Computed values

Calculations on Sb vacancy in CaCuSb [P63/mmc] with r²SCAN with HSE06 band edges (remark: further charges may be stable) yield an ε(2-/1-) − E_v of 0.17 eV and an E_c − ε(2-/1-) of 0.12 eV.